BiMg16Sb7N24 (space group Pm) by r2SCANh -> net magnetic moment 0.00 μB/atom
Ba2Sc8In2Si2O3 (space group I4/mmm) by DFT (r2SCAN) -> density 4.67 g/cm³, energy above competing phases 26 meV/atom, cohesive energy 5.01 eV/atom, states at Fermi level 0.63 per eV per atom
Sc7Al9O24 (space group Cm) by DFT (r2SCAN) -> volume 9.2 Å³/atom
BaLaCuTiO6 (space group P4/mmm) by DFT (r2SCAN) -> largest atomic moment 0.58 μB, magnetisation 0.00 T, size of the spin polarisation at Fermi level 0.00 %, lead of parallel spins over the best other order -26 meV per magnetic atom
RaPdSi (space group Pnma), (101) slab by DFT (r2SCAN) -> work function 2.00 eV
GaAl3O6 (space group Cm), ion: Cu, by: interstitial, directions: 1 by HSE06 (on a learned potential's structures, which DFT didn't relax again where its forces were small, with any size correction from that potential's own relaxations, and in HSE06's lattice) -> migration barrier for interstitial Cu along the easiest path, by HSE06 2.22 eV
Hf5Ge3B (space group P63/mcm), (0001) slab by DFT (r2SCAN) -> surface energy 2.04 J/m2
Al2Ti4N3 (space group P-3m1), neutral Al vacancy, Al-rich by DFT (r2SCAN) -> formation energy 2.20 eV
V2MnSi6 (space group C222) by DFT (r2SCAN) -> density 4.96 g/cm³, energy above competing phases 22 meV/atom, cohesive energy 4.88 eV/atom, states at Fermi level 0.24 per eV per atom
calcium telluride (space group P63/mmc), (11-24) slab by DFT (r2SCAN) -> ionization energy 4.72 eV
Pm2Sn2O7 (space group Fd-3m) by r2SCAN+rVV10 -> density 7.25 g/cm³, energy above competing phases -123 meV/atom
Sr3Lu4O9 (space group R32) by DFT (r2SCAN) -> bulk modulus 126 GPa
NdMo6O2S6 (space group R-3) by DFT (r2SCAN) (remark: 4f levels left out) -> theoretical band gap 0.00 eV
Na2CdSnS4 (space group I-4) by r2SCAN+rVV10 -> formation energy -0.94 eV/atom
Nb2MoSb (space group P42/mmc) by DFT (r2SCAN) -> net magnetic moment 0.00 μB/atom
InGa2S4 (space group P1), (112) slab by r2SCAN+rVV10 -> surface energy 0.52 J/m2